Calculated properties

tetragonal La₂Rh₄As₃P (space group P-4m2, tetragonal) was studied in r2SCAN meta-GGA, where its electric field gradient (EFG) V_zz at lanthanum nuclei equals -2.19 ×10²¹ V/m², its electric field gradient asymmetry η at the lanthanum nucleus equals 0.02, its La NQCC (absolute value) equals 10.9 MHz, its highest ν_NQR(La) equals 2.34 MHz, its electric field gradient (EFG) V_zz at phosphorus nuclei equals -3.38 ×10²¹ V/m² and its electric field gradient asymmetry η at the phosphorus nucleus equals 0.00.
Zr(HPO3)2 (space group P-3m1) was studied in r2SCAN+rVV10, where its electric field gradient (EFG) V_zz at zirconium nuclei equals 3.39 ×10²¹ V/m², its electric field gradient asymmetry η at the zirconium nucleus equals 0.00, its Zr NQCC (absolute value) equals 14.4 MHz, its highest ν_NQR(Zr) equals 4.33 MHz, its electric field gradient (EFG) V_zz at hydrogen nuclei equals 1.73 ×10²¹ V/m² and its electric field gradient asymmetry η at the hydrogen nucleus equals 0.00.